Simulation summary

Crystal, Space group, Case, Theory, Remark, Result
H-covered Ge(110), -, "reaction Si2Cl6(g) + H* → SiCl3* + SiHCl3(g) (exchange with a surface group; the two bonds swap partners) at a surface Ge atom, 1.36 nm² cell", transition-state theory on RPBE//r2SCAN+rVV10, not checked against measurements, "log₁₀ of the rate of crossing the barrier from the gas, per free site, in s⁻¹, at p = 1 Torr and T = 300 °C -29.2; log₁₀ of the rate of crossing the barrier from the gas, per free site, in s⁻¹, at p = 1 Torr and T = 400 °C -24.8; log₁₀ of the rate of crossing the barrier from the gas, per free site, in s⁻¹, at p = 1 Torr and T = 500 °C -21.5"
a-InGaO (In:Ga = 1:1), -, "36 In atoms, undefected host, quenched structure no. 8", r2SCAN with semicore states, "such values missed their lab check, which had only other elements; a learned potential made the glass", all-site mean magnitude of C_Q (e²qQ/h) for ¹¹⁵In 249 MHz; mean absolute ¹¹⁵In quadrupolar coupling constant C_Q over the 17 sites coordinated by 5 O atoms 264 MHz; mean absolute ¹¹⁵In quadrupolar coupling constant C_Q over the 18 sites coordinated by 6 O atoms 240 MHz
H:Si(100)-2×1 with both atoms of every dimer singly terminated, -, "reaction Si-H* + Y(MeCp)3 → Si-Y(MeCp)2* + MeCpH (ligand exchange on a hydrogen-ended surface), simulation cell of area 1.18 nm²", r2SCAN+rVV10, -, length of the new yttrium–silicon bond in the reaction product 3.02 angstrom
"In-Ga-Zn oxide (amorphous, 2:1:3 metal atomic ratio)", -, "Zn atom (bonded to 4 O; 2.62 Å from the defect) at an O vacancy holding one H (charge +1; as H on metal; the missing O was bonded to 1 In and 2 Zn; nearest metals Zn at 1.8 Å, In at 2.0 Å, Zn at 2.6 Å, Zn at 3.4 Å and Zn at 3.4 Å)", r²SCAN, "not checked against measurements; a learned potential made the glass; without the cell's charged background, about 0.2 eV higher per unit of positive charge; with the core hole its sign may differ", initial-state ΔBE(Zn 1s) vs. the Zn mean in the defect-free film 0.79 eV; initial-state ΔBE(Zn 1s) vs. the same atom without the defect 0.68 eV
ZnO (P63mc) with As on 2.78% of the Zn sites (1.2×10²¹ cm⁻³), -, "periodic array of neutral dopants, at the undoped r2SCAN lattice, site symmetry m, no spin-orbit coupling", LAK on r2SCAN geometries, "the same calculation in HSE06 missed its lab check; another form is close in energy, and other methods may prefer it", "conductivity effective mass along c (pristine host, rigid-band model, same electron density) 0.458 mₑ; optical effective mass perpendicular to the c axis (undoped host, rigid bands, same electron concentration) 0.475 mₑ"
shorted thin-film capacitor of wurtzite-structured Al0.75Y0.25N(0001) with C-terminated TaC(111) as top and bottom electrodes, -, "tFE = 8 cation layers, ordered alloy (minority-cation zigzag chains), B1-TaC strained to match the FE, single domain, abrupt electrode/FE interfaces", LDA on r2SCAN+rVV10 geometries, the same calculation in r2SCAN+rVV10 missed its lab check; the electrode is strained by up to 6.2%; includes any change in the interface's bonding, ΔΦB for electrons (P away from electrode − P toward electrode) -0.82 eV
vacancy–substitutional complex V_Te–Fe_Mo in a freestanding 2H-MoTe2 sheet, -, -, r2SCAN+rVV10, not checked against measurements, "formation energy when neutral (from bcc Fe, bcc Mo and solid Te) 3.43 eV"
Si-N bond breaking by aqueous N(CH3)4⁺/OH⁻ etchant in the Si nitride model cluster Si(NH2)3-N(SiH3)2, -, "3 additional explicit water molecules, 1 M preassociated etchant, associative pathway", PBE0-D3(BJ)/SMD//B3LYP-D4, "this method missed its lab check; no saddle was found, so a constrained structure stands in for it", "Gibbs energy at 25 °C of the second transition state, where the silicon–nitrogen bond breaks, referenced to infinitely separated reactants 48.2 kJ mol⁻¹"
reaction Ti(CH3)Cp2* → TiCp2* + CH3* on N/Ti-terminated TiN(100), -, -, RPBE//rev-vdW-DF2, this method puts whole depositions too far uphill, "reaction energy E_rxn, non-interacting separate adsorbates 0.32 eV"
RuSi (ruthenium silicide), Pm-3m, "I bound to the Ru vacancy, I adjacent to 8 Si and 6 Ru, including the cost of creating the Ru vacancy, relative to gas-phase I2 and pure ruthenium", PBEsol on rescaled r2SCAN geometries, not checked against measurements, solution energy E_sol excluding zero-point energy 8.22 eV; energy of dissolution (r2SCAN ZPVE included) 8.24 eV
near-interface As vacancy in Al2O3/In0.5Ga0.5As(110), -, "0.6 Å into the In0.5Ga0.5As from interface 1, the upper (110) face of In0.5Ga0.5As against Al2O3, at a site bonded to 1 Al + 2 Ga + 1 In", HSE06, one site in one model; one charge is only metastable; this method missed its lab check; includes rebonding, "Franck–Condon (vertical) charge transition level, +1 → 0, above the In0.5Ga0.5As valence band edge 1.19 eV; Franck-Condon shift in the final state of the +1 → 0 charge transition 0.65 eV; Franck–Condon (vertical) charge transition level, 0 → +1, above the In0.5Ga0.5As valence band edge -0.06 eV; Franck-Condon shift in the final state of the 0 → +1 charge transition 0.59 eV; ΔQ between the relaxed geometries of charge states +1 and 0 11.3 amu^½ Å"
ordered Hf0.5Zr0.5O2, Pc, "defect pair of substitutional Ta on the Hf site and substitutional Y on the Zr site, polar orthorhombic phase, Hf and Zr in alternate (001) planes, charge -1, spin 1/2, about C1 symmetry, nucleus: Y with 7 O at 2.19 to 2.37 Å, part of the defect, 3.71 Å from the atom with the most spin", PBEsol on HSE06 geometries, -, integrated spin magnetization in the atom's Voronoi volume 0.001 electrons
a-InGaO (In:Ga = 1:2), -, "O atom (bonded to 1 In and 2 Ga; 3.85 Å from the defect) at an O vacancy holding one H (charge -1; as H on metal; the missing O was bonded to 3 Ga; nearest metals Ga at 1.6 Å, In at 2.2 Å, Ga at 2.3 Å, Ga at 2.9 Å and Ga at 3.4 Å)", HSE06 on r2SCAN geometries, "such values missed their lab check; a learned potential made the glass; metals trap two of the electrons, and in HSE06 such forms are almost never as stable as charge +1", C_Q(¹⁷O) 5.69 MHz
"AlH3–N(CH3)3 bond cleavage in adsorbed AlH3(N(CH3)3) on Rh(111) precovered by 9.9 F/nm², giving AlH3* + N(CH3)3*", -, A = 1.01 nm², rev-vdW-DF2, -, "length of the breaking Al-N bond in the transition state 3.83 angstrom; absolute value of the transition-state imaginary frequency, frozen slab 37 1/cm; net adsorbate charge at the transition state from Bader analysis 1.23 e; zero-point energy contribution to the forward activation barrier -0.13 eV"
zinc blende AlP, -, substitutional Ba on the Al site, DD-RSH-CAM, -, "r_min(Ba–P), charge state q = +3 3.00 angstrom; distance of the Ba atom from the lattice site, charge +3 0.98 angstrom; r_min(Ba–P), charge state q = +1 2.88 angstrom; distance of the Ba atom from the lattice site, charge +1 1.08 angstrom; r_min(Ba–P), charge state q = 0 2.81 angstrom; distance of the Ba atom from the lattice site, charge 0 0.91 angstrom"
interstitial C atom close to the interface between Al2O3 and 4H-SiC(0001), -, "0.6 Å into the amorphous Al2O3 from interface 2, the C face, (000-1), of 4H-SiC against Al2O3, bonded to 1 C + 1 O at charge +2, bonded to 1 Al + 1 C + 1 O at charge -4, Fermi level at the VBM of 4H-SiC, against graphite", r²SCAN, one site in one model; not checked against measurements, defect formation energy E_f for q = +2 1.36 eV; defect formation energy E_f for q = +1 1.69 eV